Calculated properties

r²SCAN predicts that a Ga monovacancy paired with a substitutional S impurity at the As site (V_Ga–S_As) in CuAu-I ordered InGaAs2 (net charge -2 e, In/Ga ordering on alternate (001) planes, unlike the near-random real alloy) has a Ga Bader charge (mean of 2 atoms, 4.3 Å from defect centre) of 0.64 e, an In Bader charge (mean of 2 atoms, 4.4 Å from defect centre) of 0.67 e, an In Bader charge (mean of 2 atoms, 5.2 Å from defect centre) of 0.68 e, a Bader charge of one As atom 5.2 Å from the defect center of -0.70 e and a Bader charge of one Ga atom 5.3 Å from the defect center of 0.64 e.